Formula & System & Functional & Remark & Hill bulk modulus [GPa] & Hill shear modulus [GPa] \\
\hline
polar Pca2₁ ZrO2 with cation-site fractions of 6.25% Gd and 6.25% Nb & 0 GPa, Zr28Gd2Nb2O64 quasirandom supercell, single configuration & HSE06 & not checked against measurements & 194 & 102 \\
polar orthorhombic (Pca21) ZrO2 with Ba on 9.38% of the cation sites and compensating vacancies on 4.69% of the O sites & stress-free, one quasi-random Zr29Ba3O61 cell & LDA & not checked against measurements; the polar phase is strongly distorted & 175 & 68 \\